YBi15Ti12O48 (P1) by r2SCAN → ΔE_f -2.4 eV per atom
K2TiHF7 (P21/m) by r2SCAN → b-axis hole mass m_h,b 13 m₀, effective mass of holes in the a direction 18 m₀
MgAuSb (F4̄3m) by r2SCAN → atomic volume 23 Å³/atom
RbK2AcF6 (C2/m) by r2SCAN → shortest Ac–F bond length 2.41 Å, shortest K–F bond length 2.60 Å, shortest Rb–F bond length 2.73 Å
Ba₂Lu(BO₃)₂Cl (P2₁/m) by r2SCAN → atomic volume 16 Å³/atom
ZrNiAl2 (Cmcm) by r2SCAN → N_4d(E_F) of Zr in states/(eV·Zr atom) 0.75, N_3d(E_F) of Ni in states/(eV·Ni atom) 0.28, N_3p(E_F) of Al in states/(eV·Al atom) 0.15
Ba₂CeNpS₆ (P2₁/c) by r2SCAN+rVV10 → n(Np 5f) per atom summed over filled states 3.9, occupied Np 5f band center relative to the valence band maximum -0.75 eV, n(S 3p) per atom summed over filled states 4.8, occupied S 3p band center relative to the valence band maximum -1.92 eV
V₂MnNi₉ (P4/mmm) by r2SCAN → logarithmic volume derivative of the magnetic moment 0.45, hydrostatic bulk modulus 218 GPa
NaCdInF₆ (P4₂nm) by r2SCAN → VB1–VB2 splitting 0.00 eV
PdV₂O₆ (C2/m) by r2SCAN shifted to the HSE06 gap → n at 589 nm along the indicatrix axis 19° from the crystallographic c axis 2.74, n (E ∥ b, λ = 589 nm) 2.84, refractive index n at 40° from [100] (λ = 589 nm) 3.51
YCu4Ga8 (I4/mmm) by r2SCAN → n(Ga 4p) per atom summed over filled states 2.2, normalized first moment of the occupied Ga 4p projected density of states about E_F -4.54 eV
thortveitite-type Mg₂P₂O₇ by GW (G₀W₀@r2SCAN) → calculated band gap 9.2 eV
C₁₄H₁₆N₂O₆Zn (P1̄) by r2SCAN+rVV10 shifted to the HSE06 gap → refractive index extrapolated to infinite wavelength 1.70, optical dielectric constant 2.89, refractive index at 589 nm 1.73, Δn (long-wavelength limit) 0.358, birefringence (λ = 589 nm) 0.394, V-number 30
LaNi₂Al₉ (P6/mmm) by r2SCAN → Bader partial charge averaged over La sites 1.30 e, Bader partial charge averaged over Ni sites -4.77 e, Bader partial charge averaged over Al sites 0.92 e
ScNi₂Sn (P6₃/mmc) by r2SCAN → Im ε_inter at ħω = 0.5 eV 30, Im ε_inter at ħω = 0.75 eV 25, Im ε_inter at ħω = 1 eV 36, Im ε_inter at ħω = 1.25 eV 25, Im ε_inter at ħω = 1.5 eV 16, Im ε_inter at ħω = 2 eV 14
Fr₂LiGdBr₆ (Fm3̄m) by r2SCAN+rVV10 → shortest Li–Br bond length 2.73 Å, shortest Gd–Br bond length 2.80 Å, shortest Fr–Br bond length 3.91 Å
Sr₃Fe₂O₅ (Immm) by r2SCAN+U shifted to the HSE06 gap → calculated energy difference ΔE (absorption onset minus band gap) 0.46 eV, photon energy hν at the 10 per micron onset of direct absorption 3.74 eV, direct absorption coefficient at 589 nm 0.00 per μm, η_max of an ideal 0.5 μm thick solar cell (direct transitions only) 8.7 %
WPd₆Ag (P4/mmm) by r2SCAN → DOS at E_F 0.33 per eV per atom
C16H20O (P-1) by r2SCAN+SOC → valence-band spin-splitting energy 0.00 meV, valence-band spin-splitting coefficient α 0.00 eV Å, magnitude of the conduction-band spin splitting 0.00 meV, coefficient α of the linear-in-k spin splitting in the conduction band 0.00 eV Å
K₂SnSe₃ (P1̄) by r2SCAN+rVV10 → occupied Se 4p band center relative to the valence band maximum -1.26 eV
Sc8Ni2Ru (C2/m) by r2SCAN → resistivity–mean free path product along the worst axis 33.0 ×10⁻¹⁶ Ω m²
Sr₃Mg₄Ge₄ (Immm) by r2SCAN → reflectivity (450 nm) 61 %, reflectivity (550 nm) 51 %, reflectivity (633 nm) 49 %, reflectivity (650 nm) 49 %
ordered Sr₂.₅Ca₀.₅Sb₂ (C2/m) by r2SCAN+rVV10 → pressure coefficient of the band gap dE_g/dP -181 meV/GPa, calculated volume deformation potential of the band gap a_V 4.66 eV, calculated V(∂E_g^dir/∂V) 0.49 eV, hydrostatic bulk modulus 25.8 GPa
La₂PtCu (Amm2) by r2SCAN (remark: metallic, and in good metals electrons carry most of the heat) → Pugh ratio (K/G) 4.82, longitudinal sound velocity 3.14 km/s, transverse sound velocity 1.27 km/s, v_m 1.43 km/s, Debye temperature T_D 145 K, κ_ph,min 0.37 W m⁻¹ K⁻¹
EuRuB4 (Pbam) by r2SCAN → intraband plasma frequency 2.01 eV, root-mean-square Fermi velocity 2.02 ×10⁵ m/s, product of electrical resistivity ρ and carrier mean free path λ 29.3 ×10⁻¹⁶ Ω m², min. plasma freq. 1.54 eV, maximum Drude plasma frequency 2.63 eV, ρλ product along the best axis 16.5 ×10⁻¹⁶ Ω m²
Nb5Pt3O (P63/mcm) by r2SCAN → resistivity–mean free path product along the worst axis 28.2 ×10⁻¹⁶ Ω m²
ThAg₂ (P6/mmm) by r2SCAN → zz component of the Th electric-field-gradient tensor in its principal axis system 41.7 ×10²¹ V/m², EFG asymmetry parameter η at the Th site 0.00, Th NQCC (absolute value) 3134 MHz, highest zero-field quadrupole resonance frequency of the Th nuclei 940 MHz, zz component of the Ag electric-field-gradient tensor in its principal axis system 12.0 ×10²¹ V/m², EFG asymmetry parameter η at the Ag site 0.00
Y₃Ag₂In₄ (C2/m) by r2SCAN → magnetization M 0.1 Bohr magnetons per atom
LiBeAs (P4/nmm) by GW (G₀W₀@r2SCAN) → calculated band gap 2.1 eV
Pb₄P₆N₁₂S (I4̄3m) by r2SCAN → energy above the ground-state hull 0.0 meV atom⁻¹, cohesive energy per atom 4.39 eV per atom, theoretical density 5.78 g cm⁻³, formation enthalpy with spin-orbit coupling -0.343 eV per atom
LaPt₂Al₄Si (P4/nmm) by r2SCAN → ħω_p (intraband, unscreened) 4.73 eV, lowest principal unscreened plasma frequency 3.24 eV, lowest plasmon energy ħω_pl 15.90 eV, quasi-static Q_LSPR (−ε_1/ε_2) at 633 nm 0.01, solar absorptance at zero transmittance 40 %, VLT (10 nm film) 33 %
Sc4ZrGa5 (P4/mmm) by r2SCAN → logarithmic volume derivative of the magnetic moment 0.80, hydrostatic bulk modulus 88.9 GPa